formula & symmetry & case & functional & remark & workfunction [eV] \\
\hline
monoclinic Pt₇Ag₄(100) slab & C2/m & 8.9 Å thick & hybrid DFT (HSE06) & - & 4.64 \\
orthorhombic Pd₂Al(001) slab & Pnma & 7.8 Å thick & HSE03 & - & 4.44 \\
monoclinic Sc₄NS(010) slab & C2/m & 10.0 Å thick & BEEF-vdW & - & 3.28 \\
tetragonal SrRuGe₃(100) slab & I4mm & 13.3 Å thick & hybrid DFT (HSE06) & - & 3.79 \\
Fe₆Co₅Ni & - & (101̄0)-oriented film, ~10 Å thick ({211} of the parent cubic lattice), outermost Fe replaced by Ru & hybrid DFT (HSE06) & doubtful: the cells may differ in a second way, such as a distortion that only some of them made, so their differences needn't come from the stated change & 4.14 \\
TaCuGe & Pnma & (001) surface, 14.7 Å film & HLE17 & - & 4.74 \\
monoclinic Nb₈V₂Mo(110) slab & C2/m & 8.7 Å thick & r2SCAN+D3(BJ) & - & 3.88 \\
Yb₂Si₂O₇ & - & (110)-oriented film, thickness ≈ 11 Å, Se substituted for the outermost O & DFT-PBEsol & - & 6.26 \\
tetragonal YNiZnSi₂(100) slab & I4̄m2 & 7.8 Å thick & DFT (LDA) & - & 4.11 \\
tetragonal Ca₄Au₅In(110) slab & P4/mmm & 5.0 Å thick & HISS & - & 2.97 \\
rhombohedral GaBiTe₂(101̄0) slab & R3̄m & 3.8 Å thick & DFT-PBEsol & doubtful & 4.84 \\
rhombohedral PbSnSe₂(112̄0) slab & R3̄m & 6.4 Å thick & DFT (r2SCAN) & - & 4.14 \\
δ-Al3Ni2 & P-3m1 & (11-20) surface, 8.0 Å film & mTASK & doubtful & 4.54 \\
SrY4Se5 & C2/m & (110) surface, 7.7 Å film & DFT-PBEsol & - & 3.34 \\
orthorhombic Ti₆AuGa₅(001) slab & Immm & 17.7 Å thick & DFT-PBEsol & - & 4.16 \\
tetragonal CaPt₂GeSi(100) slab & P4/nmm & 12.7 Å thick & DFT-PBEsol & - & 4.06 \\
Zr₂ZnAl & - & (100)-oriented film, approximately 11 Å in thickness, {110}-oriented in the parent tetragonal frame, gallium in place of the outermost aluminum & DFT-PBEsol & - & 3.81 \\
monoclinic IrSb₂(001) slab & P2₁/c & 6.1 Å thick & SCAN & doubtful & 4.34 \\
rhombohedral UPt(112̄0) slab & R3̄m & 4.3 Å thick & PBEsol+SOC & - & 4.02 \\
orthorhombic CrCo₅(010) slab & Amm2 & 7.4 Å thick & DFT-PBEsol & doubtful & 4.45 \\
rhombohedral RuCoNi₂(101̄0) slab & R3̄m & 6.6 Å thick & hybrid DFT (HSE06) & doubtful & 4.30 \\
Sb3Te2Se2 & C2/m & (110) surface, 12.2 Å film & optB86b-vdW & - & 4.34 \\
Ti₂Ni & - & (101)-oriented film, ~14 Å thick ({310} of the parent cubic lattice), outermost Ti replaced by Zr & hybrid DFT (HSE06) & - & 3.09 \\
Ca2LaAg2Ge2 & R-3m & (11-20) surface, 9.1 Å film & hybrid DFT (HSE06) & - & 3.07 \\